Simulation summary

According to MACE-MPA-0 (machine-learned potential), Ru2Al3 in I4/mmm, no. 139 has a volume of 13.8 Å³ per atom.

According to WC, ordered Si0.5Ge0.25Sn0.25 in R3m, no. 160 has a density of states within about 0.2 eV of the Fermi level of 0.061 states/eV per atom.